First-principles data

At the GGA-PBEsol level, the band of the bend of OH bonded to Si (mixed with the motion of the slab's own bonds; Si-O stretch of OH bonded to Si; one mode per cell) on amorphous SiO2 with 2.1 OSiMe3/nm² and 2.1 OH/nm² (1.5 nm² supercell) (remark: not checked against measurements; one small patch, and a learned potential made the glass; rough, from few k-points) shows an in-plane infrared intensity I_x + I_y per cell of 290 km/mol.

At the rev-vdW-DF2 level, the band of the symmetric N-H stretch of NH2 bonded to Si (3 modes per cell) at the reacting site before the step N-H* + SiMe3(NMe2) → N-SiMe3* + HNMe2 on Si(100)-(2×1) surface made up of H–Si–Si–NH2 dimers with all NH2 groups on one side of the row (1.2 nm² supercell) (remark: not checked against measurements) shows an IR band intensity per simulation cell (electric field along the surface normal) of 7.8 km/mol.